{"compound": "Ba2CuAuAs2", "space_group": "C2/m", "system": "+0.75% shear strain between [010] and [100]", "method": "DFT (PBEsol)", "average nearest-neighbor distance [angstrom]": 2.786, "shortest center-to-vertex distance in the As coordination polyhedron [angstrom]": 2.442, "largest As–ligand distance in the first coordination shell [angstrom]": 2.623}
{"compound": "CoNiAgSb4", "space_group": "C2/m", "system": "-1% biaxial strain in the (010) plane", "method": "PET-OMat-S (machine-learned potential)", "V/N [Å^3/atom]": 21}
{"compound": "V4NiGaC2", "space_group": "#187", "method": "mBEEF", "formation energy from the elements [eV atom⁻¹]": -0.5}
{"compound": "Mg4MnSe4Te", "space_group": "#82", "method": "DFT (PBEsol)", "remark": "without LO-TO splitting", "maximum zone-center phonon frequency (no LO-TO splitting) [1/cm]": 282}
{"compound": "MgSnSSe", "space_group": "P63mc", "method": "r2SCAN+rVV10", "median optical transition energy [eV]": 4.641}
{"compound": "In2Ga5As6Sb", "space_group": "#160", "method": "PET-OMat-S (machine-learned potential)", "second-order elastic constant C44 [GPa]": 26.90, "isotropic Poisson ratio (VRH)": 0.258, "Vickers hardness (empirical model) [GPa]": 4.575, "longitudinal sound velocity vl (polycrystalline) [km/s]": 4.237, "polycrystalline transverse sound velocity [km/s]": 2.420, "Debye characteristic temperature from elastic data [K]": 269.0}
{"compound": "MgCdHg2Se4", "space_group": "R3m", "system": "R3m order with 10% unlike pairs", "method": "HSE06 hybrid DFT", "calculated bandgap energy [eV]": 0.6}
{"compound": "Y3NbO7", "space_group": "#62", "method": "r2SCAN meta-GGA", "V/N [Å^3/atom]": 13}